First-principles data

| Formula | Symmetry | Case | Theory | Remark | Result |
|---|---|---|---|---|---|
| 3R-MoSSe | R3m | sheet, 2 layers | PBE+D3(BJ) | doubtful | E$_{vac}$ − E$_{CBM}$ 4.84 eV |
| ordered W$_{0.5}$Mo$_{0.5}$S$_{1.5}$Se$_{0.5}$ | Cm | neutral Se monovacancy, 36-atom host supercell | PBE+D3(BJ) | - | average outward displacement of the defect's nearest neighbors -0.024 angstrom; largest displacement of a host atom 0.096 angstrom |
| NbCo$_2$Al | P4/mmm | (110) surface, thickness t = 7.9 Å | GGA-PBEsol | - | work function 4.54 eV |
| body-centered tetragonal In | - | (001) surface, thickness t = 14.0 Å | LDA (VWN)+SOC | - | electronic DOS in a window of about ±0.2 eV centered on the Fermi energy 0.506 states/eV per atom |
| As$_2$Se$_3$ | C2/m | 2D form, 2-layer | PBE+D3(BJ) | - | cleavage energy 0.53 J m⁻² |
| ilmenite-type LiNbO3 | R-3 | (0001) surface, 13.9 Å film | DFT-LDA | - | mean NN distance 1.911 angstrom; distance between the top and bottom atomic planes of the slab 12.21 angstrom; minimum nearest-neighbour distance 1.877 angstrom |
| ordered Mg$_{0.5}$Zn$_{0.5}$O | R3m | (11$\bar{2}$0) surface, thickness t = 6.4 Å | r²SCAN | - | E$_{vac}$ − E$_{VBM}$ 5.62 eV |
| MnFePtCo | P4mm | (110) surface, thickness t = 6.1 Å | GGA-PBE | - | surface energy γ 1.85 J m⁻² |